Simulation summary

[DFT (r2SCAN)] LaRh4B4 [P42/n, tetragonal]: mean atomic volume = 12.8 Å³ per atom
[r2SCAN+rVV10] BaSrPdBi (331) surface [F-43m, cubic] (remark: perhaps lowered by a distortion): surface formation energy = 0.51 J m⁻²
[DFT (r2SCAN)] KLiZnO2 [I-4m2, tetragonal]: crystal density = 3.62 g/cm3, E_coh = 3.60 eV atom⁻¹
[hybrid DFT (HSE06)] strontium gallium sulfide (SrGa2S4) [Cccm, orthorhombic]: calculated direct gap E_g^dir = 3.94 eV
[r2SCAN+rVV10] Mg2BeCl6 (10-11) surface [P-31m, trigonal]: surface formation energy = 0.18 J m⁻²
[r2SCAN+rVV10] Zr2MoTc [Fm-3m, cubic]: crystal density = 8.75 g/cm3, E_coh = 6.28 eV atom⁻¹, DOS at E_F = 1.232 per eV per atom
[DFT (r2SCAN)] Rb3NaW2O8 [P-3m1, trigonal]: calculated energy band gap = 5.58 eV
[DFT (PBE)] Th2Ni [I4/mcm], (211) surface, no spin: surface formation energy = 1.16 J m⁻²